First-principles data

formula & space group & method & E_coh (DMC) [eV/atom] \\
\hline
Y4C3 & I-43d & diffusion Monte Carlo on cohesion (with LDA's fixed nodes) & 6.03 \\